Calculated properties

Q: What does ωB97M-V//r2SCAN+rVV10 with a CCSD(T) cluster correction give for the reaction SnH4(g) → SnH3* + H* (dissociative adsorption) at the two atoms of one dimer (bare Ge and bare Ge) on otherwise H-covered Si(001)-2×1 (2.36 nm² cell) (remark: not checked against measurements)?
A: The precursor-state adsorption energy before reaction (negative = bound) is -0.50 eV and the overall reaction energy, from the separated reactants to the product is -2.31 eV.

Task: estimate the RPBE//r2SCAN+rVV10 result for the reaction N-H* + CoCp2 → N-Co(C5H5)* + CpH (first ligand exchange) on β-Si3N4(0001), surface coverage 6.0 NH2 nm⁻² and 6.0 NH nm⁻² (surface supercell of 1.50 nm²) (remark: not checked against measurements).
Answer: precursor-state adsorption energy before reaction (negative = bound) 0.30 eV and pre-desorption reaction energy, from separated reactants to adsorbed products 2.53 eV

Q: What does RPBE//r2SCAN+rVV10 give for the etch step (*Si)Ge(OH)3 + HCl(g) → *SiH + GeCl(OH)3(g) (HCl breaking the last Ge-Si back bond) on Si(111) with a monolayer of H (one on each outermost Si atom) (in-plane cell area of 1.15 nm²) (remark: not checked against measurements)?
A: The adsorption energy of the pre-reaction complex (negative if exothermic) is -0.14 eV, the overall reaction energy (isolated reactants to isolated products) is -0.44 eV, the energy change on forming the adsorbed products from the separated reactants is -0.31 eV and the desorption energy of the gas-phase product is -0.13 eV.

Q: What does r2SCAN+rVV10 give for the reaction SiHCl3(g) → SiHCl2* + Cl* (dissociative adsorption) at the two atoms of one dimer (bare Si and bare Si) on H-precovered Si(001)-(2×1), reaction site excepted, with one Ga atom in the subsurface directly under the site (surface supercell of 2.36 nm²) (remark: not checked against measurements)?
A: The precursor-state adsorption energy before reaction (negative = bound) is -0.36 eV and the overall reaction energy, from the separated reactants to the product is -1.70 eV.

Task: estimate the ωB97M-V//r2SCAN+rVV10 result for the reaction SiCl2(g) + CH3* → CH2(SiHCl2)* (insertion in a surface bond) at a surface Si atom on 4H-SiC(0001) that is otherwise covered with H (Si-H at a neighbouring site, 0.98 nm² periodic surface cell) (remark: not checked against measurements).
Answer: precursor-state adsorption energy before reaction (negative = bound) -0.36 eV and overall reaction energy, from the separated reactants to the product -1.49 eV

Q: What does HSE06-D3(BJ)//r2SCAN+rVV10 with a CCSD(T) cluster correction give for the etch step (*Ge)3GeCl + HF(g) → (*Ge)3GeF + HCl(g) (HF replacing Cl) on Ge(111) with a monolayer of Cl (one on each outermost Ge atom) (in-plane cell area of 1.25 nm²) (remark: not checked against measurements)?
A: The adsorption energy of the pre-reaction complex (negative if exothermic) is -0.11 eV, the overall reaction energy (isolated reactants to isolated products) is 0.43 eV, the energy change on forming the adsorbed products from the separated reactants is 0.21 eV and the desorption energy of the gas-phase product is 0.22 eV.

Q: What does rev-vdW-DF2//r2SCAN+rVV10 give for the etch step HF(g) → F (on 1 Ga) + H (on 1 O) (HF splitting its H-F bond, starting over Ga and O) on amorphous InGaZnO4 at zero adsorbate coverage (cell area 1.16 nm²) (remark: not checked against measurements; one patch of a glass that a learned potential made)?
A: The adsorption energy of the unreacted molecule (negative = exothermic) is -0.45 eV and the reaction energy ΔE_r from the isolated reactants to the product is -1.50 eV.

Q: What does ωB97M-V//r2SCAN+rVV10 give for the reaction O-H* + SiH2I2 → O-SiH2I* + HI (first ligand exchange) on amorphous SiO2 surface bearing 4.1 OH groups per nm² (surface supercell of 1.45 nm²) (remark: not checked against measurements; one patch of a glass that a learned potential made)?
A: The precursor-state adsorption energy before reaction (negative = bound) is -0.75 eV, the reaction energy ΔE, separated reactants → separated products is -0.47 eV, the overall reaction energy at the best site found, separated reactants to separated products is -0.68 eV, the pre-desorption reaction energy, from separated reactants to adsorbed products is -0.66 eV and the desorption energy of the gaseous product is 0.19 eV.

Task: estimate the HSE06-D3(BJ)//r2SCAN+rVV10 result for the etch step *NH + HBr(g) → Br (on 1 Al) + *NH-H (HBr splitting its H-Br bond; once the site has reacted with 1 HBr) on clean AlN(10-10) (in-plane cell area of 0.93 nm²) (remark: not checked against measurements).
Answer: adsorption energy of the pre-reaction complex (negative if exothermic) -0.78 eV and energy of the product state with respect to the non-interacting reactants -2.44 eV

Q: What does ωB97M-V//r2SCAN+rVV10 give for the ligand transfer O* + SF4 → O-SF3* + F*, which hands F to a top Mg atom (originally bonded to 5 O) on pristine MgO(100) surface (cell area 1.41 nm²) (remark: not checked against measurements)?
A: The adsorption energy of the unreacted molecule (negative = exothermic) is -1.18 eV, the reaction energy ΔE_r from the isolated reactants to the product is -0.84 eV and the lowest reaction energy found among the sites, separated reactants to product is -1.05 eV.

Task: estimate the ωB97M-V//r2SCAN+rVV10 result for the etch step COF2(g) → COF (on 1 Hf and 1 O) + F (on 1 Hf) (COF2 breaking its C-F bond) on bare m-HfO2(-111) surface (cell area 1.31 nm²) (remark: not checked against measurements).
Answer: adsorption energy of the unreacted molecule (negative = exothermic) -0.84 eV and reaction energy ΔE_r from the isolated reactants to the product -3.14 eV

Q: What does r2SCAN+rVV10 give for the ligand transfer F* + Si(CH3)4 → CH3* + SiF(CH3)3, which hands CH3 to a top Zr atom (originally bonded to 5 F and 3 O) on F-terminated m-ZrO2(-111) (18.0 F nm⁻²) (cell area 1.33 nm²) (remark: not checked against measurements; the starting site has a lower form; the surface is metastable, as it has a lower form)?
A: The adsorption energy of the unreacted molecule (negative = exothermic) is -0.39 eV and the energy change of reaction at infinite separation of reactants and products, using the lowest-energy form of the surface found is 0.67 eV.

Q: What does HSE06-D3(BJ)//r2SCAN+rVV10 give for the reaction SiH4(g) + H* → SiH3* + H2(g) (exchange with a surface group; the molecule's H atom bonds to the surface group's H atom, and the rest of the molecule stays on the surface) at a surface P atom on InP(001)-(2×2), H-covered (dimers with one H each, 1.39 nm² simulation cell) (remark: not checked against measurements)?
A: The precursor-state adsorption energy before reaction (negative = bound) is -0.40 eV, the reaction energy ΔE, separated reactants → separated products is 0.27 eV, the pre-desorption reaction energy, from separated reactants to adsorbed products is 0.21 eV and the desorption energy of the gaseous product is 0.05 eV.

Q: What does RPBE//r2SCAN+rVV10 give for the ligand transfer F* + SiCl4 → Cl* + SiFCl3, which hands Cl to a top Zr atom (originally bonded to 6 F) on (100) surface of β-ZrF4 (cell area 1.54 nm²) (remark: not checked against measurements)?
A: The adsorption energy of the unreacted molecule (negative = exothermic) is 0.68 eV, the energy of the adsorbed product state with respect to the separated reactants is 0.71 eV and the energy change of reaction at infinite separation of reactants and products, using the lowest-energy form of the surface found is -0.08 eV.

Task: estimate the ωB97M-V//r2SCAN+rVV10 result for the reaction O-Hf(C5H5)(NMe2)2* + H2O → O-Hf(C5H5)(NMe2)(OH)* + HNMe2 (co-reactant's ligand exchange; following O-H* + HfCp(NMe2)3 → O-Hf(C5H5)(NMe2)2* + HNMe2; the grafted Hf is bonded to one O of the surface) on amorphous Ta2O5 with 4.7 OH per nm² (1.27 nm² cell) (remark: not checked against measurements; one patch of a glass that a learned potential made).
Answer: precursor-state adsorption energy before reaction (negative = bound) -0.82 eV and overall reaction energy at the best site found, separated reactants to separated products -1.14 eV

Q: What does RPBE//r2SCAN+rVV10 give for the reaction O-H* + ZnCl2 → O-ZnCl* + HCl (first ligand exchange) on OH-covered bixbyite In2O3(111), bridging OH site density 3.4 per nm² (surface supercell of 1.78 nm²) (remark: not checked against measurements)?
A: The precursor-state adsorption energy before reaction (negative = bound) is -0.92 eV, the reaction energy ΔE, separated reactants → separated products is 0.43 eV, the pre-desorption reaction energy, from separated reactants to adsorbed products is 0.45 eV and the desorption energy of the gaseous product is -0.03 eV.